DFT results

DFT (r2SCAN) gives Pd12GaSn3 in P4/mmm a field gradient Vzz (Ga) of 0.19 ×10²¹ V/m², a field gradient's asymmetry (Ga) of 0.00, a quadrupole coupling size (Ga) of 0.797 MHz and a highest NQR line (Ga) of 0.399 MHz.

DFT (r2SCAN) predicts that CEu2O5 in Cmcm has a mean Bader charge (Eu) of 2.11 e, a mean Bader charge (C) of 2.37 e and a mean Bader charge (O) of -1.32 e.

hybrid DFT (HSE06) gives TlCeMgCl6 in P-31c a calculated band gap of 4.83 eV.

DFT (r2SCAN) predicts that Au4Cu4Zn3 in Immm has a mean Bader charge (Cu) of 0.17 e, a mean Bader charge (Au) of -0.56 e and a mean Bader charge (Zn) of 0.52 e.

r2SCAN+rVV10 predicts that gamma-indium(II) selenide has a mean Bader basin volume (In) of 24.6 Å³ and a mean Bader basin volume (Se) of 34.3 Å³.

DFT (r2SCAN) predicts that Sb2Ti3Zr in Pmc21 has a states at the Fermi level of 0.49 per eV per atom.

r2SCAN+rVV10 gives Y6ZnSb2 in P-62m a mean Bader basin volume (Y) of 21.1 Å³, a mean Bader basin volume (Zn) of 36.1 Å³ and a mean Bader basin volume (Sb) of 43.0 Å³.

r2SCAN+rVV10 predicts that Rb2OsBr4F2 in C2/m has a quadrupole coupling size (Br) of 281 MHz, a highest NQR line (Br) of 142 MHz, a field gradient Vzz (F) of 12.0 ×10²¹ V/m² and a field gradient's asymmetry (F) of 0.02.